With vdW-DF, we obtain for rock salt calcium telluride (-3% (111) biaxial strain) an energy difference ΔE with respect to the unstrained lattice of 13.46 meV per atom and a ⟨σ_∥⟩ (tension positive) of -2.304 GPa.

Calculations on wurtzite germanium carbide (+2% biaxial (0001) strain at constant perpendicular cell length) with DFT (PBEsol) yield an energy difference ΔE with respect to the unstrained lattice of 13.52 meV per atom and a ⟨σ_∥⟩ (tension positive) of 9.352 GPa.